| Compound | System | Functional | Remark | Binding energy (positive if bound) relative to interstitial H 4.3 Å into the amorphous Si4O5N2 (Fermi level at the VBM of Si) [eV] | Binding energy (positive if bound) relative to interstitial H 4.3 Å into the amorphous Si4O5N2 (Fermi level at mid-gap of Si) [eV] | Binding energy (positive if bound) relative to interstitial H 4.3 Å into the amorphous Si4O5N2 (Fermi level at the CBM of Si) [eV] |
|---|---|---|---|---|---|---|
| an N dangling bond (backed by two Si) with added H near the interface of Si4O5N2 on Si(001) | 3.7 Å into the amorphous Si4O5N2 from interface 2 | r2SCAN | one site in one model; a lower structure may be missing; not checked against measurements | 3.47 | 3.27 | 2.51 |